Crystal & Space group & Case & Method & Remark & Highest Γ-point phonon frequency [cm⁻¹] \\
\hline
RuFe$_{2}$ & Fmmm & - & PBE & without LO-TO splitting & 273 \\
CrMnB$_{8}$ & C2/m & - & MACE-MPA-0 (machine-learned potential) & without LO-TO splitting & 859 \\
NbSiC$_{2}$ & R3m & - & PBEsol & without LO-TO splitting & 699 \\
CoCu & C2/m & - & MEAM (force field) & without LO-TO splitting & 240 \\
SnSi$_{3}$C$_{4}$ & R3m & - & PET-OMAD-S (machine-learned potential) & without LO-TO splitting & 882 \\
Pb$_{3}$Sn$_{2}$S$_{4}$Se & R3m & - & PET-MAD-S 1.6 (machine-learned potential) & without LO-TO splitting & 245 \\
InAlO$_{3}$ & R3m & - & MACE-MPA-0 (machine-learned potential) & without LO-TO splitting & 620 \\
PtS$_{2}$ & P$\bar{3}$m1 & 2D form, 1 layer & PET-OMat-S+D3(BJ) (machine-learned potential) & without LO-TO splitting & 334 \\
IrPtGeSi & Pmn2$_{1}$ & - & MACE-MPA-0 (machine-learned potential) & without LO-TO splitting & 369 \\
Cs$_{5}$ClBr$_{4}$ & I4/m & - & PBEsol & without LO-TO splitting & 101 \\
InGaSeTe & R3m & - & PBE+D3(BJ) & without LO-TO splitting & 250 \\
Ta$_{4}$WTiC$_{6}$ & C2/m & - & SevenNet-0 (machine-learned potential) & without LO-TO splitting & 619 \\